Simulation summary

rhombohedral Fe6ZrGe4(0001) (R-3m), 19.7-Å-thick slab
functional: PET-OMat-S (machine-learned potential)
remark: not the ground state
E_surf: 1.3 J m⁻²

tetragonal Mg6AgAl(100) (I4/mmm), 11.2-Å-thick slab
functional: r²SCAN
E_surf: 0.8 J m⁻²

orthorhombic Ca2BN2F(001) (Pnma), 14.9-Å-thick slab
functional: r2SCAN+D4
E_surf: 1.0 J m⁻²

pyrite-type SiN2(001), 8.9-Å-thick slab
functional: r²SCAN
E_surf: 2.5 J m⁻²

monoclinic LaSb2(010) (P2_1/c), 7.3-Å-thick slab
functional: r²SCAN
remark: doubtful: it includes the strain energy of another functional's geometry
E_surf: 0.7 J m⁻²

HgZn2S3 (R3m), (11-20) surface, 7.8 Å film
functional: LDA
remark: doubtful: it includes the strain energy of another functional's geometry
E_surf: 0.4 J m⁻²

orthorhombic Cu2GeS3(100) (Imm2), 9.4-Å-thick slab
functional: r²SCAN
E_surf: 0.4 J m⁻²

tetragonal Hf2FeCu(110) (P4/mmm), 8.8-Å-thick slab
functional: LDA
remark: doubtful: it includes the strain energy of another functional's geometry
E_surf: 2.0 J m⁻²

tetragonal SrPdRuGe2(100) (I-4m2), 4.2-Å-thick slab
functional: HSE06
remark: doubtful: it includes the strain energy of another functional's geometry
E_surf: 1.3 J m⁻²

tetragonal Y5GeTe4(001) (I4/m), 6.0-Å-thick slab
functional: r2SCAN+rVV10
E_surf: 0.6 J m⁻²

ScNbGe (I4/mmm), (001) surface, 22.2 Å film
functional: PBEsol
E_surf: 1.1 J m⁻²

VO2 (P-1), (100) surface, 4.6 Å film
functional: r²SCAN
E_surf: 1.1 J m⁻²

Cu2CdGeSSe3 (Cm), (010) surface, 8.0 Å film
functional: PBEsol
E_surf: 0.5 J m⁻²

trigonal NiSiP2(11-20) (P3m1), 8.6-Å-thick slab
functional: LDA
remark: doubtful: it includes the strain energy of another functional's geometry
E_surf: 1.0 J m⁻²

cubic Ba2AuCu(110) (Fm-3m), 8.2-Å-thick slab
functional: r²SCAN
E_surf: 0.5 J m⁻²

rhombohedral Ti2Ir3Sn2(11-20) (R3m), 8.8-Å-thick slab
functional: HSE06
remark: doubtful: it includes the strain energy of another functional's geometry
E_surf: 1.4 J m⁻²

rhombohedral Ta5W2(0001) (R-3m), 6.5-Å-thick slab
functional: HISS
remark: doubtful: it includes the strain energy of another functional's geometry
E_surf: 3.9 J m⁻²

ScHf2Zr4 (R-3m), (10-11) surface, 8.2 Å film
functional: PBEsol
E_surf: 1.8 J m⁻²

hcp Sn(0001), 5.3-Å-thick slab
functional: HSE06
remark: doubtful: it includes the strain energy of another functional's geometry
E_surf: 0.3 J m⁻²
observed: Sn (I41/amd): mean surface energy = 0.673 J/m² (at melting point, in vacuum, zero creep)

tetragonal SrIr2Si2(100) (I4/mmm), 12.3-Å-thick slab
functional: LDA
remark: doubtful: it includes the strain energy of another functional's geometry
E_surf: 1.9 J m⁻²

Ba3LaS4 (P2/c), (110) surface, 11.1 Å film
functional: vdW-DF3-opt1
remark: doubtful: it includes the strain energy of another functional's geometry
E_surf: 0.7 J m⁻²

rhombohedral KBiSTe(11-20) (R3m), 8.6-Å-thick slab
functional: r²SCAN
E_surf: 0.3 J m⁻²

Rb4SeTe (R-3m), (11-20) surface, 5.8 Å film
functional: PET-MAD-S 1.6 (machine-learned potential)
E_surf: 0.2 J m⁻²

SrPtTeO6 (P312), (11-20) surface, 5.2 Å film
functional: r²SCAN
E_surf: 1.4 J m⁻²

tetragonal AlB2As3(100) (I-4m2), 5.3-Å-thick slab
functional: MACE-MPA-0 (machine-learned potential)
E_surf: 0.7 J m⁻²

MgHg2Te3 (Imm2), (010) surface, 20.6 Å film
functional: PBEsol+D3(BJ)
remark: doubtful: it includes the strain energy of another functional's geometry
E_surf: 0.4 J m⁻²

monoclinic ordered GeS0.5Te0.5(010) (P2_1/m), 6.0-Å-thick slab
functional: SevenNet-l3i5 (machine-learned potential)
E_surf: 0.2 J m⁻²

cubic Cs2GeBr6(110) (Fm-3m), 3.8-Å-thick slab
functional: PET-OMat-S (machine-learned potential)
E_surf: 0.1 J m⁻²

trigonal Ca2Ag6Zn(0001) (P-3m1), 12.1-Å-thick slab
functional: r²SCAN
E_surf: 0.8 J m⁻²

hexagonal La2Ni3Ge(11-20) (P-6m2), 8.2-Å-thick slab
functional: HSE06
remark: doubtful: it includes the strain energy of another functional's geometry
E_surf: 1.3 J m⁻²

monoclinic Cr3Rh7(110) (C2/m), 14.4-Å-thick slab
functional: vdW-DF-cx
remark: not the ground state; doubtful: it includes the strain energy of another functional's geometry
E_surf: 3.1 J m⁻²

rhombohedral ordered Mg0.8Zn0.2Se(11-20) (R3m), 6.2-Å-thick slab
functional: HSE06
E_surf: 0.5 J m⁻²